Computed values

Within rev-vdW-DF2//r2SCAN+rVV10, the reaction Ru(tmm)(CO)3 → Ru(tmm)(CO)2* + CO (Ru(tmm)(CO)3 = tricarbonyl(trimethylenemethane)ruthenium) at a full inhibitor layer of benzotriazole (bound by benzotriazole + OH* → C6H4N3* + H2O; 2.1 per nm²), less one molecule per cell, on a-SiO2 with an OH site density of 4.1 sites/nm² (1.45 nm² cell) (remark: not checked against measurements; a lower path may exist; from a constrained structure, not a true saddle; one patch of a glass that a learned potential made; the reference layer relaxed to a lower form; the slab has a lower form) is found to have an ETS relative to the separated reactants of 1.52 eV, a barrier height measured from the adsorbed state of 2.19 eV and a ΔETS = ETS(with inhibitor) − ETS(without inhibitor), best site on each surface of 0.44 eV.